Computed values

TiN(001)/a-Al2O3/TiN(001) MIM structure, Al atom (bonded to 5 O at 1.80 to 2.06 Å and 1 N at 2.06 Å; 2.1 Å into the amorphous Al2O3 from the electrode's outer plane) in a stack
functional: r2SCAN ΔSCF
remark: atoms' shifts narrowly missed their lab check; one small model of the interface; the stack has a lower, rebuilt form; the oxide's binding energies are probably too high
Fermi-level-referenced Al 2p binding energy (calibrated with one measured line): 75.14 eV

TiN(111)/orthorhombic Hf0.5Zr0.5O2/TiN(111) stack with 5.6 additional O atoms per nm², added Al atom (bonded to 3 O at 1.93 to 2.14 Å and 3 N at 2.00 to 2.04 Å; in the electrode's outer plane that the polarization points towards) at Al on Ti's site (in the electrode's outer plane that the polarization points towards) in a stack
functional: PBEsol ΔSCF on r2SCAN geometries
remark: atoms' shifts narrowly missed their lab check; one small model of the interface; the oxide has a head-to-head domain wall; the oxide's binding energies are probably too high
Fermi-level-referenced Al 2p binding energy (calibrated with one measured line): 75.28 eV

amorphous Al2O3 layer between (001)-oriented TaN electrodes with an additional 4.8 oxygen atoms per square nanometre, Al atom (bonded to 5 O at 1.78 to 1.95 Å; 3.3 Å into the amorphous Al2O3 from the electrode's outer plane) in a stack
functional: r2SCAN ΔSCF
remark: atoms' shifts narrowly missed their lab check; one small model of the interface; the stack has a lower, rebuilt form; the oxide's binding energies are probably too high
Fermi-level-referenced Al 2p binding energy (calibrated with one measured line): 75.20 eV

Al2O3/SiO2/(001) Si heterostructure, mean line of the regular Al atoms inside the amorphous Al2O3 in a stack
functional: HSE06 ΔSCF
remark: one small model of the interface
depth of the Al 2p core level below the Si valence band maximum, calibrated using one measured XPS peak: 75.28 eV

m-HfO2(010) with TiN(001) top and bottom electrodes and 7.5 additional O atoms per nm², added Al atom (bonded to 5 O at 1.82 to 1.87 Å; 3.4 Å into the monoclinic HfO2(010) from the electrode's outer plane) at Al on Hf's site (3.4 Å into the monoclinic HfO2(010) from the electrode's outer plane) in a stack
functional: LAK ΔSCF on r2SCAN geometries
remark: atoms' shifts narrowly missed their lab check; one small model of the interface; the oxide's binding energies are probably too high
Fermi-level-referenced Al 2p binding energy (calibrated with one measured line): 74.37 eV

amorphous Al2O3 film on amorphous InGa3Zn2O8, mean line of the regular Al atoms inside the amorphous Al2O3 in a stack
functional: r2SCAN ΔSCF on HSE06 geometries
remark: one small model of the interface
XPS binding energy of Al 2p from the valence-band edge of amorphous InGa3Zn2O8, with single-line calibration to experiment: 72.55 eV

Ru(0001)/a-Al2O3/Ru(0001), mean line of the regular Al atoms 3 to 5.5 Å from the metal in the amorphous Al2O3 in a stack
functional: LAK ΔSCF on r2SCAN geometries
remark: one small model of the interface; the stack has a lower, rebuilt form; the oxide's binding energies are probably too high
Fermi-level-referenced Al 2p binding energy (calibrated with one measured line): 74.86 eV

Ti3AlC(001)/a-HfO2/Ti3AlC(001) MIM structure, Al atom (bonded to 1 O at 1.83 Å and 6 Ti at 2.71 to 3.16 Å; in the electrode's outer plane) in a stack
functional: PBEsol ΔSCF on r2SCAN geometries
remark: atoms' shifts narrowly missed their lab check; one small model of the interface; the stack's own moments are left out
Fermi-level-referenced Al 2p binding energy (calibrated with one measured line): 72.93 eV

W(110)/a-Al2O3/W(110), Al atom (bonded to 3 O at 1.82 to 1.95 Å and 4 W at 2.71 to 3.21 Å; 2.2 Å into the amorphous Al2O3 from the electrode's outer plane) in a stack
functional: LAK ΔSCF on r2SCAN geometries
remark: atoms' shifts narrowly missed their lab check; one small model of the interface; the stack has a lower, rebuilt form; the oxide's binding energies are probably too high
Fermi-level-referenced Al 2p binding energy (calibrated with one measured line): 73.60 eV

Al2O3 on the Ga-terminated GaSb(001) surface, mean line of the regular Al atoms inside the amorphous Al2O3 in a stack
functional: HSE06 ΔSCF
remark: one small model of the interface
Al 2p XPS binding energy from the valence-band edge of GaSb, calibrated with one measured peak: 75.34 eV

pseudomorphic AlAs on GaAs(001), mean line of the regular Al atoms inside the AlAs in a stack
functional: r2SCAN ΔSCF on HSE06 geometries
remark: one small model of the interface
Al 2p XPS binding energy from the valence-band edge of GaAs, calibrated with one measured peak: 73.50 eV

amorphous Al2O3 between Pt(111) electrodes, mean line of the regular Al atoms 3 to 5.5 Å from the metal in the amorphous Al2O3 in a stack
functional: r2SCAN ΔSCF
remark: one small model of the interface; the oxide's binding energies are probably too high
Fermi-level-referenced Al 2p binding energy (calibrated with one measured line): 73.94 eV